Formula  Symmetry  experimental value  Functional  Result
P4S6  P21/m  -  r2SCAN+D4  crystal density 2.20 g/cm3; decomposition energy (negative if stable) 15 meV/atom
AgMg2AlS4  I-42m  -  DFT (r2SCAN)  crystal density 2.94 g/cm3; decomposition energy (negative if stable) 9 meV/atom; E_coh 4.00 eV per atom
FeCo3  #187  -  DFT (r2SCAN)  crystal density 8.77 g/cm3; decomposition energy (negative if stable) 181 meV/atom; E_coh 4.64 eV per atom; electronic density of states at the Fermi level N(EF) 0.84 per eV per atom
Mg2Ir6B  #225  -  DFT (r2SCAN)  crystal density 16.04 g/cm3; decomposition energy (negative if stable) 43 meV/atom; E_coh 6.13 eV per atom; electronic density of states at the Fermi level N(EF) 0.71 per eV per atom
YSb3S6  #11  -  DFT (r2SCAN)  crystal density 4.24 g/cm3; decomposition energy (negative if stable) 4 meV/atom; E_coh 3.77 eV per atom
MgNi2Si2  #139  -  DFT (r2SCAN)  crystal density 4.75 g/cm3; decomposition energy (negative if stable) 52 meV/atom; E_coh 4.47 eV per atom; electronic density of states at the Fermi level N(EF) 0.47 per eV per atom
Pb2Ti4O9F2  #12  -  r2SCAN+rVV10  crystal density 6.26 g/cm3; decomposition energy (negative if stable) -5 meV/atom; E_coh 6.15 eV per atom
ZrSe3  P21/m  -  r2SCAN+rVV10  crystal density 5.64 g/cm3; decomposition energy (negative if stable) -61 meV/atom; E_coh 4.75 eV per atom
Sr2CuO4  #139  -  DFT (r2SCAN)  crystal density 5.54 g/cm3; decomposition energy (negative if stable) 33 meV/atom; E_coh 4.71 eV per atom
MgHg2CdTe4  #121  -  r2SCAN+rVV10  crystal density 6.34 g/cm3; decomposition energy (negative if stable) 11 meV/atom; E_coh 2.29 eV per atom
AgRhS2  #11  -  DFT (r2SCAN)  crystal density 5.90 g/cm3; decomposition energy (negative if stable) -28 meV/atom; E_coh 4.02 eV per atom
(C5H9N2)(HF2)  #11  -  r2SCAN+rVV10  crystal density 1.43 g/cm3; decomposition energy (negative if stable) 207 meV/atom; E_coh 4.29 eV per atom
Nd2Ti3O8Cl2  #60  -  r2SCAN+rVV10  crystal density 4.93 g/cm3; decomposition energy (negative if stable) -5 meV/atom
LiClO4  #62  density 2.43 g/cm³ (orthorhombic, 293 K)  DFT (r2SCAN)  crystal density 2.50 g/cm3; decomposition energy (negative if stable) 64 meV/atom; E_coh 3.02 eV per atom
CaSnF6  Fm-3m  -  r2SCAN+rVV10  crystal density 3.05 g/cm3; decomposition energy (negative if stable) 15 meV/atom; E_coh 4.71 eV per atom
Sr5Pt4  Pnma  -  DFT (r2SCAN)  crystal density 8.07 g/cm3; decomposition energy (negative if stable) 0 meV/atom; E_coh 4.37 eV per atom; electronic density of states at the Fermi level N(EF) 0.24 per eV per atom
ZrNi4Sn  #216  -  DFT (r2SCAN)  crystal density 9.11 g/cm3; decomposition energy (negative if stable) 29 meV/atom; E_coh 4.95 eV per atom; electronic density of states at the Fermi level N(EF) 0.83 per eV per atom
HgAs2  #164  -  DFT (r2SCAN)  crystal density 6.82 g/cm3; E_coh 2.04 eV per atom
Pd5In2Al  #55  -  DFT (r2SCAN)  crystal density 10.28 g/cm3; decomposition energy (negative if stable) 4 meV/atom; E_coh 4.28 eV per atom; electronic density of states at the Fermi level N(EF) 0.35 per eV per atom
Zr9O2N4  #165  -  DFT (r2SCAN)  crystal density 6.97 g/cm3; decomposition energy (negative if stable) 29 meV/atom; E_coh 6.90 eV per atom; electronic density of states at the Fermi level N(EF) 0.37 per eV per atom
Sc3Mn4Ge4  Immm  -  DFT (r2SCAN)  crystal density 5.71 g/cm3; decomposition energy (negative if stable) 10 meV/atom; E_coh 4.27 eV per atom; electronic density of states at the Fermi level N(EF) 0.71 per eV per atom
Si2(CN2)N2  Aea2  -  r2SCAN+rVV10  crystal density 2.25 g/cm3; decomposition energy (negative if stable) 101 meV/atom; E_coh 6.02 eV per atom
La2WO6  I-42m  -  DFT (r2SCAN)  crystal density 6.18 g/cm3; decomposition energy (negative if stable) 105 meV/atom; E_coh 6.82 eV per atom
GdZnGaGe2  #156  -  DFT (r2SCAN)  crystal density 6.98 g/cm3; decomposition energy (negative if stable) 13 meV/atom; E_coh 3.67 eV per atom; electronic density of states at the Fermi level N(EF) 0.12 per eV per atom